DFT results

Compound, Symmetry, Case, Method, Remark, Weak-field ordinary Hall coefficient at 295 K with the magnetic field along the a axis [×10⁻¹⁰ m³/C], "low-field ordinary Hall coeff. (295 K, B ∥ c, n-type negative) [×10⁻¹⁰ m³/C]", Direction-averaged initial slope dρ_H/dB of the ordinary Hall resistivity at 295 K (negative if electron-like) [×10⁻¹⁰ m³/C]
As7 Ni12 Y2, "P-6, No. 174", structure optimized with r2SCAN, PBEsol + Boltzmann transport with a constant mean free path, the same calculation in r2SCAN missed its lab check; so anisotropic that a polycrystal's value can lie far from the mean, 5.76, 14.4, 8.65
Ti2GeC MAX phase, "P63/mmc, No. 194", structure optimized with r2SCAN, LAK + Boltzmann transport with a constant relaxation time, the same calculation in r2SCAN missed its lab check on Hall coefficients for a constant mean free path; a component's sign depends on the scattering that is assumed, -3.67, -1.05, -2.80